Simulation summary

formula, space group, case, theory, work function Φ [eV]
Pt5Ni4, C2/m, "(001) surface, 7.6 Å film", PBEsol, 5.0
BiYBa, I4/mmm, "(100) surface plane, 4.9 Å film", r2SCAN, 2.8
Ca2ScO3, Immm, "(001) surface, 14.8 Å film", PBEsol, 3.3
Pt2Ir, -, "slab cut parallel to the (10-10) plane, about 12 Å thick ({211} on the underlying cubic axes), with Pd for the outermost Pt", HSE06, 5.1